First-principles data

Sr0.5Ca0.5Zr0.75Hf0.25O3/PbTiO3 on YSc0.25In0.75O3(001) by a dielectric-dependent hybrid with spin–orbit coupling → valence band discontinuity ΔE<sub>v</sub> (positive if higher in Sr<sub>0.5</sub>Ca<sub>0.5</sub>Zr<sub>0.75</sub>Hf<sub>0.25</sub>O<sub>3</sub>) -1.58 eV, calculated E<sub>g</sub>(Sr<sub>0.5</sub>Ca<sub>0.5</sub>Zr<sub>0.75</sub>Hf<sub>0.25</sub>O<sub>3</sub>) 6.06 eV, calculated E<sub>g</sub>(PbTiO<sub>3</sub>) 2.36 eV
GaAs(110) on top of tetragonal GeO<sub>2</sub>(110) by r2SCAN+rVV10 → separation work 0.638 J/m^2, shortest distance across the interface 1.93 Å, interface dipole -1.56 eV
FePd(101) on top of BaAg<sub>2</sub>(011) by r2SCAN+rVV10 → separation work 1.92 J/m^2, shortest distance across the interface 2.61 Å, V<sub>CPD</sub> 2.38 eV
interface of β-AlGaO<sub>3</sub> with β-Al<sub>1.25</sub>In<sub>0.25</sub>Ga<sub>0.5</sub>O<sub>3</sub> grown on β-Ga<sub>2</sub>O<sub>3</sub>(010) by a dielectric-dependent hybrid with spin–orbit coupling → conduction band discontinuity ΔE<sub>c</sub> (positive if higher in β-Al<sub>1.25</sub>In<sub>0.25</sub>Ga<sub>0.5</sub>O<sub>3</sub>) -0.315 eV, calculated E<sub>g</sub>(β-AlGaO<sub>3</sub>) 6.12 eV, calculated E<sub>g</sub>(β-Al<sub>1.25</sub>In<sub>0.25</sub>Ga<sub>0.5</sub>O<sub>3</sub>) 5.92 eV
Rh(100) on top of CuAl(001) by r2SCAN+rVV10 → separation work 4.73 J/m^2, shortest distance across the interface 2.34 Å, V<sub>CPD</sub> 0.698 eV
In0.9375Al0.0625As0.875Sb0.125/In0.75Al0.1875Ga0.0625As0.6875Sb0.3125 on GaSb(001) by HSE06 with spin–orbit coupling → valence band discontinuity ΔE<sub>v</sub> (positive if higher in In<sub>0.9375</sub>Al<sub>0.0625</sub>As<sub>0.875</sub>Sb<sub>0.125</sub>) -0.0865 eV, calculated E<sub>g</sub>(In<sub>0.9375</sub>Al<sub>0.0625</sub>As<sub>0.875</sub>Sb<sub>0.125</sub>) 0.250 eV
Cu1 F1 S1 Sr1 (P4/nmm) by r2SCAN+rVV10 → heat of formation -2.34 eV per atom
NaO(10-10)/CaCN<sub>2</sub>(01-12) junction by r2SCAN+rVV10 with HSE06 band edges → valence band discontinuity ΔE<sub>v</sub> (positive if higher in NaO) -0.122 eV, conduction band discontinuity ΔE<sub>c</sub> (positive if higher in NaO) -0.999 eV
gallium phosphate (P6<sub>2</sub>22) by G0W0@r2SCAN (with r2SCAN's spin-orbit coupling added) → calculated direct bandgap E<sub>g</sub>,dir (G0W0 with SOC) 8.44 eV, calculated minimum direct gap minus fundamental gap from G0W0 with spin-orbit coupling 0.09 eV
Sr<sub>2</sub>PdO<sub>3</sub>(001) on top of SrS<sub>2</sub>(112) by r2SCAN+rVV10 → separation work 0.600 J/m^2, shortest distance across the interface 2.54 Å, interface dipole -1.20 eV
Pm-3m ScAl3(100) on C2/c Y2SiO5(10-1) by r2SCAN+rVV10 → shortest distance across the interface 1.83 Å, interface dipole 1.55 eV
LaCu<sub>2</sub>(0001) on top of TiC(100) by r2SCAN+rVV10 → separation work 2.36 J/m^2, shortest distance across the interface 1.92 Å, V<sub>CPD</sub> -0.296 eV
Cu<sub>2</sub>ZnSiTe<sub>4</sub>(001) covered by TiN(100) by r2SCAN+rVV10 with HSE06 band edges (remark: this method failed a lab check: a barrier's change between two metals on one substrate) → n-type Schottky barrier height 0.0812 eV, p-type Schottky barrier height 0.797 eV
Ta(100) on top of triclinic HfZrO<sub>4</sub>(001) [baddeleyite (001)] by r2SCAN+rVV10 (remark: this method failed a lab check: work of separation) → separation work 2.47 J/m^2
NiS(02-21) on top of YGe(111) by r2SCAN+rVV10 → separation work 2.35 J/m^2, shortest distance across the interface 2.44 Å, V<sub>CPD</sub> 1.63 eV
interface of La<sub>0.5</sub>Bi<sub>0.5</sub>Al<sub>0.75</sub>Sc<sub>0.25</sub>O<sub>3</sub> with LaGaO<sub>3</sub> grown on LaGaO<sub>3</sub>(001) by a dielectric-dependent hybrid with spin–orbit coupling (remark: this method failed a lab check: barrier for electrons) → conduction band discontinuity ΔE<sub>c</sub> (positive if higher in LaGaO<sub>3</sub>) 1.18 eV
interface between CaSi and amorphous HfO<sub>2</sub> by DFT (r2SCAN) (remark: a learned potential made the glass; this method failed a lab check: effective work function on HfO₂) → effective work function of the metal on the dielectric 3.22 eV
ZrNI/Mo<sub>x</sub>W<sub>1−x</sub>S<sub>2</sub> (x = 0.75) bilayer by r2SCAN+rVV10 with HSE06 band edges → conduction band discontinuity ΔE<sub>c</sub> (positive if higher in ZrNI) -0.153 eV
monolayer phosphorene on Sn(101) by r2SCAN+rVV10 → unrelaxed separation energy per unit area 0.444 J/m^2, interface distance d 3.10 Å, WF of the contact 4.18 eV, sheet-induced vacuum level shift 0.281 eV
LuRh<sub>2</sub>(100) on top of MgCN<sub>2</sub>(01-12) by r2SCAN+rVV10 (remark: this method failed a lab check: work of separation) → separation work 1.19 J/m^2
Im-3m W(110) on R-3m Sb2Te3(0001) by r2SCAN+rVV10 (remark: this method failed a lab check: work of separation) → separation work 2.12 J/m^2
Pnma LaAsTe(100) on I-42d CuInS2(110) by r2SCAN+rVV10 with HSE06 band edges → valence band discontinuity ΔE<sub>v</sub> (positive if higher in LaAsTe) 0.532 eV, conduction band discontinuity ΔE<sub>c</sub> (positive if higher in LaAsTe) -0.201 eV
LuRh<sub>2</sub>(100) on top of NbB(010) by r2SCAN+rVV10 → separation work 4.91 J/m^2, shortest distance across the interface 2.30 Å, V<sub>CPD</sub> 0.376 eV
Al(111) on top of K<sub>2</sub>S(110), coincidence cell 3 by r2SCAN+rVV10 (remark: this method failed a lab check: work of separation) → separation work 0.687 J/m^2
Pd dissolved in Al at 800 K by DFT (r2SCAN) → grain-boundary segregation free energy ΔG<sub>seg</sub> -0.353 eV, lowest site segregation energy ΔE<sub>seg</sub> -0.528 eV, volume increase per atom of solute in solid solution -3.66 Å3
BaZrO<sub>3</sub>(110) on top of Cu<sub>2</sub>SiS<sub>3</sub>(010) by r2SCAN+rVV10 → separation work 1.36 J/m^2, shortest distance across the interface 1.64 Å, interface dipole -1.96 eV
AlSb(110) covered by TiAl<sub>3</sub>(112) by r2SCAN+rVV10 with HSE06 band edges (remark: this method failed a lab check: a barrier's change between two metals on one substrate) → n-type Schottky barrier height 0.828 eV, p-type Schottky barrier height 0.726 eV
Al3 Na7 O8 (P-1) by DD-RSH-CAM → calculated bandgap energy 7.13 eV
Pnma YScO3(110) on Pnnm FeP2(010) by r2SCAN+rVV10 → separation work 1.32 J/m^2, shortest distance across the interface 1.62 Å, interface dipole -3.29 eV
SiC(110) [F-43m] covered by Ni<sub>3</sub>P(110) by r2SCAN+rVV10 with HSE06 band edges (remark: this method failed a lab check: a barrier's change between two metals on one substrate) → n-type Schottky barrier height 0.685 eV, p-type Schottky barrier height 1.54 eV
R-3m Ca2PI(0001) on Fm-3m Cs2SnCl6(110), fit 2 by r2SCAN+rVV10 → separation work 0.110 J/m^2, shortest distance across the interface 3.42 Å, interface dipole -0.233 eV
P63/mmc LaSeF(0001) on F-43m BeSe(111)A by r2SCAN+rVV10 → separation work 1.34 J/m^2, shortest distance across the interface 2.23 Å, interface dipole -0.165 eV